Computed values

r²SCAN run on CuMgCr4Se8 in F-43m, #216 finished: F_vib(50 K) = 32 meV/atom, F_vib(100 K) = 29 meV/atom, F_vib(200 K) = 11 meV/atom, F_vib(298 K) = -18 meV/atom, F_vib(600 K) = -149 meV/atom, F_vib(1000 K) = -381 meV/atom
r²SCAN+U run on Ruddlesden-Popper Sr3Fe2O7 finished: ΔH_f = -2.40 eV per atom
r²SCAN run on RbAu(IO3)4 in C2, #5 (remark: signs depend on the cell's orientation) finished: electro-optic coefficient r43 = -7.51 pm/V, electro-optic coefficient r61 = -6.18 pm/V, electro-optic coefficient r22 = -5.09 pm/V, electro-optic coefficient r32 = -4.51 pm/V, electro-optic coefficient r12 = -2.75 pm/V, electro-optic coefficient r41 = -1.52 pm/V
HSE06 + SOC run on KBO2 in R-3c, electrons finished: maximum PF/τ at 300 K = 3.3 ×10¹⁰ W/(m K² s), maximum PF/τ at 600 K = 9.1 ×10¹⁰ W/(m K² s), maximum PF/τ at 900 K = 16 ×10¹⁰ W/(m K² s)